DFT results

Within optB88-vdW, a (100)-oriented film of LaFeSi (about 8 Å thick (on the ordered crystal's own axes)) is found to have a N(E) within ~0.2 eV of E$_F$ of 1.180 states/eV per atom.